First-principles data

Au₂Bi₂In in No. 194, at 8 gigapascals by MS-B86bl -> density of states within about 0.2 eV of the Fermi level 0.303 states/eV per atom
Ge₂Mn₂U in No. 139 by DFT-r2SCAN -> density of states within about 0.2 eV of the Fermi level 0.748 states/eV per atom, spin polarisation near the Fermi level -1.43 %, largest spin moment on one atom 3.719 μB
Fe₂Si (diiron silicide) in No. 164, ε_[0001] = -1.6%, uniaxial by OFR2 -> density of states within about 0.2 eV of the Fermi level 0.460 states/eV per atom, spin polarisation near the Fermi level 78.71 %, largest spin moment on one atom 2.563 μB
GaMn₃Zr₂ in No. 166, at 5 gigapascals by DFT-HSE06 -> density of states within about 0.2 eV of the Fermi level 0.485 states/eV per atom
C₄Nb₄Ti in No. 87, ε_[110] = +1%, uniaxial by HSE03 -> density of states within about 0.2 eV of the Fermi level 0.397 states/eV per atom
AuBi₄Pd₅ in No. 71 by AM05 -> density of states within about 0.2 eV of the Fermi level 0.458 states/eV per atom
Co₂Ni₂Pt₅Ru in No. 10 by optB86b-vdW -> density of states within about 0.2 eV of the Fermi level 1.269 states/eV per atom, spin polarisation near the Fermi level -36.68 %, largest spin moment on one atom 1.790 μB
HfWS3Se in R3m, on the lattice of TiWS3Se by SCAN+rVV10 -> density of states within about 0.2 eV of the Fermi level 0.214 states/eV per atom
PPbPt₅ in No. 123, -1.2% biaxial strain parallel to (110) by DFT-HSE06 -> density of states within about 0.2 eV of the Fermi level 0.265 states/eV per atom, energy relative to the unstrained cell 5.768 meV/atom, mean in-plane stress, positive in tension -4.873 GPa
C₂CrMo₃N₂ in No. 156 by WC -> density of states within about 0.2 eV of the Fermi level 0.387 states/eV per atom
Sn₂YZn₂ in No. 129 by DFT-PBEsol -> density of states within about 0.2 eV of the Fermi level 0.487 states/eV per atom
BaPdSr₃ in No. 107 by DFT-HSE06 -> density of states within about 0.2 eV of the Fermi level 0.625 states/eV per atom, shear modulus (Hill average) 9.66 GPa, Young's modulus (Hill average) 23.62 GPa, elastic constant C11 31.36 GPa, elastic constant C12 9.53 GPa, elastic constant C13 7.13 GPa
IrSi₂ in No. 225 by PBEsol+SOC -> density of states within about 0.2 eV of the Fermi level 0.324 states/eV per atom, mean Fermi velocity 7.859 10⁵ m/s
Ba₂IrO₄ in No. 139, +0.8% biaxial strain parallel to (100) by OFR2 -> density of states within about 0.2 eV of the Fermi level 0.541 states/eV per atom
Pd₅Zn₃ in No. 65 by DFT-r2SCAN -> density of states within about 0.2 eV of the Fermi level 0.315 states/eV per atom
Ir₄Mn₅ in No. 139 by DFT-r2SCAN (remark: not the ground state) -> density of states within about 0.2 eV of the Fermi level 0.769 states/eV per atom, spin polarisation near the Fermi level 38.79 %, largest spin moment on one atom 2.994 μB